First-principles data

Formula, Space group, Case, Theory, Mean atomic volume [Å^3/atom]
Ta3W4Ag, Pm, at 15 GPa, PET-OMat-S (machine-learned potential), 16
ScBa2TaO6, Pmm2, -, PBEsol, 14